monoclinic ZrO₂ [P2₁/c], gallium–titanium complex (Ga(Zr)–Ti(Zr)), charge 0, spin 1/2, about C1 symmetry, nucleus: Ti with 7 O at 1.85 to 2.48 Å, part of the defect, 1.96 Å from the atom with the most spin
functional: r²SCAN on HSE06 geometries
remark: transition-metal guests' couplings missed their lab check; a lower, rearranged state exists; the orbital term is left out, and may be large; in a test radical the isotropic part was over 25% off the all-electron value
⁴⁷Ti anisotropic hyperfine coupling b (A∥ = a + 2b): 0.19 MHz

solid Os(C7H7O)(C5H5) (C7H7O has SMILES CC([O-])=C1C=CC=C1), hypothetical P21/c molecular crystal with 4 formula units in the primitive cell, packing taken from the Ru analog
functional: rev-vdW-DF2
remark: this method missed its lab check on differences between like compounds; melting and decomposition are ignored; this method overstates metal-organics' vapor pressures, on average over tenfold; this functional's sublimation energies depend on the pseudopotentials
base-10 logarithm of the vapor pressure in Pa at 25 °C: -2.7
base-10 logarithm of the vapor pressure in Pa at 75 °C: 0.1
base-10 logarithm of the vapor pressure in Pa at 125 °C: 2.1
base-10 logarithm of the vapor pressure in Pa at 175 °C: 3.7
sublimation temperature at 1 Torr vapor pressure: 398 K

Ag_Ti in Ti₅Si₃(0001) (Si/Ti-terminated, site depth 1.1 Å)
functional: RPBE on rescaled rev-vdW-DF2 geometries
remark: the same calculation in rev-vdW-DF2 missed its lab check on pure metals
reaction energy ΔE for host + Ag(s) → Ag-substituted host + Ti(s): 2.15 eV
ΔE_seg (this site minus the equivalent site at 3.8 Å depth): -0.03 eV

COOH adsorbed on the Ru(0001) surface precovered with 4.9 × 10^14 C₂H₅/cm², periodic surface cell of 1.02 square nanometres
functional: rev-vdW-DF2
remark: this method missed its lab check on clean surfaces; the layer has a lower arrangement that the search missed; the search may have missed a lower arrangement of the layer
formation energy w.r.t. H₂O(g) + CH₄(g) + H₂(g): 1.03 eV
adsorption energy difference from the bare surface (positive if weaker): 0.01 eV

MoS₂, knocked-on sulfur atom, 2H polytype, bonded to 3 Mo, 150-atom supercell at 0 K, r2SCAN+rVV10 lattice, recoil along [0.8 -1 0.2 -0.14], 60° off a bond direction, passing 1.4 Å from the S atom 2.8 Å ahead, single trajectory at 13.1 eV recoil
functional: PBEsol on r²SCAN geometries
remark: not checked against measurements
stored energy of the relaxed damage: 5.55 eV

hafnon (HfSiO₄), interstitial titanium
functional: hybrid DFT (HSE06)
remark: a lower state may be missing; a further charge may be stable; this method missed its lab check
highest stable defect charge state: 4 e
lower end of the stable charge-state range: -2 e

bilayer of α-In2Se3-type In2S3 (fourfold side down) on α-In2Se3-type In2S3 (fourfold side up) in AcBbA AbBcA stacking, out-of-plane pressure of 4 GPa, stacking labeled bottom to top, anions in uppercase
functional: DFT (LDA)
remark: not checked against measurements; a layer's own planes slip at some shifts, so it may keep its form only by symmetry
energy (enthalpy) relative to AcBbA BcCaB stacking: 322.73 meV per unit cell
interlayer spacing d (between the facing atomic planes): 3.188 Å

Si substituting for one N atom in the outermost layer of the TiN(100) surface, optimized geometry has Si off its nominal site
functional: BEEF-vdW on rescaled rev-vdW-DF2 geometries
remark: the same calculation in rev-vdW-DF2 missed its lab check on pure metals; reference state: run without spin, though it may be magnetic
ΔE_seg (this site minus the equivalent site at 4.3 Å depth): -3.99 eV